Task: estimate the TASK result for Ca2MgTe3 in Immm.
Answer: median energy of the optical transitions 6.441 eV